First-principles data

HSE06 hybrid DFT gives the (010) surface of Ag2CdSiSeTe3 in Cm (13.1 Å film) a computed band gap of 1.5 eV.
HSE06 hybrid DFT predicts that La2Sc in R32 has a computed band gap of 0.0 eV.
DFT (PBEsol) gives BaCdS2(001) in Pnma, #62 (20.7 Å film) a computed band gap of 1.5 eV.
DFT-LDA predicts that MgScZr2(110) in Pmm2, #25 (10.3 Å film) has a computed band gap of 0.0 eV.
Experimentally, bulk ZrS2 (P-3m1) has a band gap of 1.82 eV. r2SCAN meta-GGA gives ZrS2(001) in Fd-3m, #227 (7.7 Å film) a computed band gap of 0.9 eV.
HSEsol predicts that Mn3ReO6(010) in P21/c, #14 (5.2 Å film) (remark: not the ground state) has a computed band gap of 1.4 eV.
OFR2 gives Au6In3Sb2(001) in P21/c, #14 (9.8 Å film) a computed band gap of 0.0 eV.
HISS gives a sheet of WMo3ReS10 in Cm (2 layers) a computed band gap of 0.0 eV.
OFR2 gives Ti2WCu4Al(100) in P21/m, #11 (11.6 Å film) a computed band gap of 0.0 eV.
HSE06 hybrid DFT predicts that the (11-20) surface of NaCd4As3 in R-3m (4.4 Å film) has a computed band gap of 1.2 eV.
PBEsol+DMFT predicts that ZrTiSn(001) in I4/mmm, #139 (7.8 Å film) has a computed band gap of 0.0 eV.
BEEF-vdW predicts that CaYSe2F(100) in P4/nmm, #129 (7.9 Å film) has a computed band gap of 1.2 eV.